Simulation summary

Q: What does r2SCAN molecular dynamics give for a recoil event initiated on the oxygen sublattice of IGZO (layered, ordered Ga/Zn sites, lattice constants b < a < c, 2 Ga + 2 Zn neighbours, 182 atoms, T = 0 K, PKA direction [0.08 1 0.03], 40° from the nearest bond direction, impact parameter 0.6 Å on the O atom 3.2 Å along the path)?
A: The maximum PKA displacement at a recoil energy of 11.9 eV is 2.20 Å and the maximum PKA displacement at a recoil energy of 14.3 eV is 2.33 Å.

Q: What does r2SCAN molecular dynamics give for a recoil event initiated on the antimony sublattice of antimony tritelluride (tetradymite, 140-atom cell, T = 0 K, lattice relaxed with r2SCAN+rVV10, knock-on atom with 6 Te neighbours, launched along [-1 0.13 0.87 0.07], 18° from pointing straight at a bonded neighbour, 0.9 Å miss distance from the Te atom 2.8 Å ahead)?
A: The maximum PKA displacement at a recoil energy of 6.91 eV is 1.29 Å, the maximum PKA displacement at a recoil energy of 9.95 eV is 1.68 Å, the maximum PKA displacement at a recoil energy of 11.9 eV is 2.01 Å, the maximum PKA displacement at a recoil energy of 14.3 eV is 2.77 Å, the maximum PKA displacement at a recoil energy of 17.2 eV is 3.14 Å and the maximum PKA displacement at a recoil energy of 20.6 eV is 3.34 Å.